Q: What does rev-vdW-DF2 give for HCOOH adsorbed on CO-precovered Rh(111) with 6.0 CO per nm² (lateral cell area: 1.01 nm²)?
A: The nearest surface Rh distance from adsorbate O is 2.14 Å, the maximum O–C bond distance in the adsorbate is 1.31 Å, the d(C–H) in the adsorbate is 1.10 Å and the d(O–H) in the adsorbate is 0.99 Å.